Simulation summary

* Ta2NbRu3 in P4/mmm, +0.75% shear strain between [100] and [001]: DFT-PBEsol electronic density of states near the Fermi level (within about 0.2 eV) 0.758 states/eV per atom, strain energy 0.222 meV atom⁻¹, stress in shear 0.599 GPa
* Co3 Rh1 Ru4 in Pmm2, +1% (001) biaxial strain: DFT-PBEsol electronic density of states near the Fermi level (within about 0.2 eV) 1.192 states/eV per atom, spin polarization P close to the Fermi level 0.24 %, maximum local spin moment 1.074 μB, strain energy 4.074 meV atom⁻¹, average in-plane stress (tensile positive) 5.451 GPa
* Fe2 Ni1 Pt1 in Cmmm: DFT-PBEsol electronic density of states near the Fermi level (within about 0.2 eV) 0.630 states/eV per atom, average Fermi velocity 4.275 10⁵ m/s, spin polarization P close to the Fermi level -39.00 %, maximum local spin moment 2.674 μB, direction-averaged ω_p 5.946 eV, ρ × λ (directional average) 8.027 10⁻¹⁶ Ω m²
* Fe3PdB2 in Fmm2: DFT-PBE electronic density of states near the Fermi level (within about 0.2 eV) 0.503 states/eV per atom, spin polarization P close to the Fermi level -20.34 %, maximum local spin moment 2.358 μB
* anti-ThCr2Si2-type Er2BiO2 in I4/mmm, at 12 GPa: DFT-PBEsol (remark: doubtful) electronic density of states near the Fermi level (within about 0.2 eV) 2.626 states/eV per atom
* Ag1 Cl1 In1 P1 in P-6m2, under an applied pressure of 6 GPa: WC electronic density of states near the Fermi level (within about 0.2 eV) 0.468 states/eV per atom, average Fermi velocity 5.554 10⁵ m/s
* Nb2Se3S, sheet: DFT-PBEsol electronic density of states near the Fermi level (within about 0.2 eV) 0.804 states/eV per atom
* rock-salt indium nitride: DFT-PBE electronic density of states near the Fermi level (within about 0.2 eV) 0.025 states/eV per atom, Voigt–Reuss–Hill shear modulus 92.42 GPa, Hill-averaged Young's modulus 229.7 GPa, second-order elastic constant C11 237.6 GPa, second-order elastic constant C12 104.7 GPa, second-order elastic constant C44 115.3 GPa
* Ge2 Nb1 Si2 Ti3 in Pmm2: DFT-r2SCAN electronic density of states near the Fermi level (within about 0.2 eV) 0.466 states/eV per atom
* Hf1 O4 V1 in Cmmm, -3% (001) biaxial strain: DFT-PBEsol electronic density of states near the Fermi level (within about 0.2 eV) 0.458 states/eV per atom, spin polarization P close to the Fermi level 99.97 %, maximum local spin moment 1.001 μB, average in-plane stress (tensile positive) -11.27 GPa
* Nb1 S3 Se1 W1, isolated sheet: DFT-PBEsol electronic density of states near the Fermi level (within about 0.2 eV) 0.526 states/eV per atom
* Ge1 O6 Os1 Sr2 in Fm-3m: DFT-PBE electronic density of states near the Fermi level (within about 0.2 eV) 0.393 states/eV per atom, spin polarization P close to the Fermi level -72.80 %
* TiMo in Pm-3m: DFT (LDA) electronic density of states near the Fermi level (within about 0.2 eV) 1.741 states/eV per atom, average Fermi velocity 4.167 10⁵ m/s
* Cd4 S3 Sn1 Te2 in I4mm, under an applied pressure of 1 GPa: DFT-PBE electronic density of states near the Fermi level (within about 0.2 eV) 0.168 states/eV per atom
* CSi3 in P-4m2: DFT-PBEsol electronic density of states near the Fermi level (within about 0.2 eV) 0.150 states/eV per atom
* As1 I1 Mo1 in P-6m2, under an applied pressure of 1.5 GPa: DFT-PBE electronic density of states near the Fermi level (within about 0.2 eV) 0.876 states/eV per atom